Task: estimate the r2SCAN+DMFT at 600 K with a fixed double counting, paramagnetic, from the conductivity under 0.5 eV result for Heusler GaFeCo2 (double counting: fixed, kelvin: 600, wavelength: 633).
Answer: ħω_p (DMFT, σ(ω) integrated from 0 to 0.5 eV) 3.37 eV

Task: estimate the r²SCAN result for Ti2ScN2 (P-3m1).
Answer: highest magnetic moment on any atom 0.29 μ_B, magnetisation μ_0M 0.00 T, magnitude of the spin polarisation P at the Fermi energy 0.00 % and energy by which FM order is favored over the best competing order -7 meV per magnetic atom

Task: estimate the r2SCAN+rVV10, against HSE06's band edges result for a Mn dopant on a Ga site in Ga3AsTe2Se (Cm).
Answer: energy of the defect's acceptor level (E_VBM = 0) 0.42 eV and distance of the deepest charge transition level from the closer band edge 0.42 eV

Task: estimate the r²SCAN result for Cu2Ga2TeS3 (C2).
Answer: K_0 75 GPa

Q: What does r²SCAN give for Mn3ReNb2 (P6_3/mmc)?
A: The mean atomic volume is 14.8 A^3/atom.

Q: What does derived from HSE06, and from the study of doping limits (r2SCAN, against HSE06's band edges) give for ordered BeSe0.5S0.5 (P-4m2)?
A: The width of the Fermi-level window between the doping limits is 3.87 eV.

Q: What does r²SCAN give for Ga3Cu2K (Cmcm)?
A: The mean atomic volume is 18.2 A^3/atom.

Q: What does r²SCAN give for a (112) slab of Al4Mo2Tb (I4/mmm)?
A: The surface energy is 1.90 J/m^2.